At the PBE+D3(BJ) level, a 2D sheet of SnSSe (P63mc, no. 186) (1L) (remark: doubtful) shows an ionization potential of 6.28 eV.
At the PBE level, Se substituting for P (site 2 of 2) in Na3BP2 (P21/c) (1 in 8) shows a ΔE_sub of 0.46 eV.
According to HSE06, a (1 1 0)-oriented surface of galena (PbS) (18.8-Å-thick slab) has a calculated lowest direct bandgap of 0.515 eV. When bulk PbS (rocksalt, Fm-3m) is measured, the smallest direct gap is 0.41 eV (300 K).
At the PBE level, the neutral point defect V_O (next to 3 Ga) in ordered InGa0.5Al0.5O3 (P-6m2, no. 187) (calculated in a cell of 30 atoms) shows a calculated largest eigenvalue gap in the neighborhood of the Fermi level of 1.485 eV and a calculated energy separation between the highest filled and lowest empty states of 1.485 eV.
At the MEAM (force field) level, the (111) surface of Al (Fm-3m) (16.2 Å film) shows a surface energy of 0.63 J m-2. Measurements on Al (Fm-3m) find a mean surface energy of 0.98 J/m² (solid-vapor surface).
At the LDA level, a neutral Ti vacancy (site 1 of 2) in NbTi3O8 (Cmmm) (24-atom cell, from the pure elements) (remark: doubtful: it includes the strain energy of another functional's geometry) shows a defect formation energy of 10.36 eV.
According to PET-OMat-S+D3(BJ) (machine-learned potential), the point defect I_Te in ordered GaTe0.25Se0.5S0.25 (P3m1, no. 156) (1/4 substitution) has a ΔE_sub of -0.15 eV.
At the PBEsol level, Al6SbAs5 (P31m) shows a volume of 23.9 Å^3/atom.